Calculated properties

Task: estimate the DFT (r2SCAN) result for titanium monosilicide (TiSi) (No. 63).
Answer: highest phonon frequency 475 cm-1, mean phonon frequency 296 cm-1, Debye temperature of the mean phonon frequency 568 K, widest phonon gap 25 cm-1, zero point energy 55.1 meV/atom and isochoric specific heat at 298 K 0.549 J/(g K)